DFT results

Sn6CuAu2Ni3 (P-31m), (10-10) slab, 6.1 Å film
functional: PBEsol
N(E) within ~0.2 eV of E_F: 0.540 states/eV per atom

InIr2Hf (I4/mmm)
functional: rev-vdW-DF2
N(E) within ~0.2 eV of E_F: 0.227 states/eV per atom
average band velocity magnitude at E_F: 8.670 10⁵ m/s

NiCa2C2 (P-3m1)
functional: vdW-DF-C09
N(E) within ~0.2 eV of E_F: 0.527 states/eV per atom

Sc2TiRu3Si3 (Amm2), (010) surface, 11.6 Å film
functional: rev-vdW-DF2
N(E) within ~0.2 eV of E_F: 0.646 states/eV per atom

Zr4Mg5, (101)-oriented slab, about 8 Å thick ({103} on the underlying tetragonal axes), with In for the outermost Mg
functional: PBEsol
N(E) within ~0.2 eV of E_F: 0.857 states/eV per atom

Ti2Nb2CN3 (P4/mmm), (110) surface, 6.5 Å film
functional: SOGGA
remark: doubtful
N(E) within ~0.2 eV of E_F: 0.475 states/eV per atom

Mo4W8V (R-3m), (10-11) slab, 11.4 Å film
functional: r²SCAN+SOC
N(E) within ~0.2 eV of E_F: 0.634 states/eV per atom

MoTa5 (P4/mmm), (110) slab, 6.9 Å film
functional: PBEsol
N(E) within ~0.2 eV of E_F: 1.159 states/eV per atom

AlCrTaC (P63mc), (10-10) slab, 12.9 Å film
functional: HSE06
N(E) within ~0.2 eV of E_F: 0.284 states/eV per atom
spin polarization near the Fermi level: 17.64 %
maximum local spin moment: 3.007 Bohr magnetons

NiPd3Fe2 (C2/m), (100) slab, 11.8 Å film
functional: BEEF-vdW
N(E) within ~0.2 eV of E_F: 0.810 states/eV per atom
spin polarization near the Fermi level: -63.20 %
maximum local spin moment: 3.208 Bohr magnetons

AlMo, (100)-oriented slab, about 8 Å thick, with Si for the outermost Al
functional: r2SCAN
N(E) within ~0.2 eV of E_F: 0.710 states/eV per atom

Au3Ni (P4/mmm), (110) slab, 4.1 Å film
functional: PBEsol+SOC
N(E) within ~0.2 eV of E_F: 1.076 states/eV per atom
maximum local spin moment: 0.432 Bohr magnetons
highest atom-resolved orbital moment m_L in absolute value: 0.087 Bohr magnetons

ε1-copper germanide, (001) slab, 9.0 Å film
functional: r²SCAN+SOC
N(E) within ~0.2 eV of E_F: 0.308 states/eV per atom

IrVNbTi, (110)-oriented slab, about 13 Å thick, with Co for the outermost Ir
functional: HSE06
N(E) within ~0.2 eV of E_F: 0.598 states/eV per atom

Cu3ZrHf (Cmcm), (010) slab, 12.6 Å film
functional: PBEsol
N(E) within ~0.2 eV of E_F: 0.572 states/eV per atom

Au4Y2Mg3 (P-3m1), (10-10) slab, 8.2 Å film
functional: optB88-vdW
remark: doubtful
N(E) within ~0.2 eV of E_F: 0.593 states/eV per atom

TaPt2S2Se4 (Cm), sheet, 2 layers
functional: HISS
N(E) within ~0.2 eV of E_F: 0.273 states/eV per atom

HfTaSnSe6 (Cm)
functional: r²SCAN+D3(BJ)-ATM+SOC
N(E) within ~0.2 eV of E_F: 0.240 states/eV per atom

Rh3ScY2, (010)-oriented slab, about 14 Å thick ({110} on the underlying cubic axes), with Pt for the outermost Rh
functional: LDA
remark: doubtful
N(E) within ~0.2 eV of E_F: 0.453 states/eV per atom

Pd4Nb5As4, (110)-oriented slab, about 7 Å thick, with Pt for the outermost Pd
functional: optB88-vdW
N(E) within ~0.2 eV of E_F: 0.532 states/eV per atom

AlAg2Co3 (C2/m), (100) slab, 4.1 Å film
functional: SOGGA
N(E) within ~0.2 eV of E_F: 1.344 states/eV per atom
spin polarization near the Fermi level: -73.32 %
maximum local spin moment: 1.724 Bohr magnetons

PdLaGe2Si, (100)-oriented slab, about 11 Å thick (on the ordered crystal's own axes)
functional: HSE06
N(E) within ~0.2 eV of E_F: 0.311 states/eV per atom

Mg4GaSn5 (P4/mmm)
functional: HISS
N(E) within ~0.2 eV of E_F: 0.367 states/eV per atom

Cd3Zr (Pm-3m), (111) slab, 15.0 Å film
functional: PBEsol
N(E) within ~0.2 eV of E_F: 0.788 states/eV per atom